Calculated properties

ullmannite-type BiIrTe (001) surface, 6.5 Å thick by DFT-PBEsol → E<sub>surf</sub> 0.92 J m-2
CuRh<sub>6</sub>Mg<sub>5</sub> (001) surface (space group Immm), 19.4 Å thick by r²SCAN+SOC (remark: doubtful: it includes the strain energy of another functional's geometry) → E<sub>surf</sub> 1.71 J m-2
barium titanium oxide (001) surface (space group C2/c), 11.9 Å thick by DFT-r2SCAN → E<sub>surf</sub> 0.61 J m-2
LiAg3Cl4 (space group I-42m), (100) surface, 14.5 Å film by DFT-HSE06 → E<sub>surf</sub> 0.28 J m-2